Computed values

[PBEsol] La4Fe2AlGaC2 (I4/mmm): Poisson's ratio (Hill average) = 0.299
[HSE12s] strontium silver copper phosphide Sr2AgCu3P4 (P-4m2), Ag_i[0] defect, 30 atoms per supercell: density of states within about 0.4 eV of the Fermi level = 0.257 states/eV per atom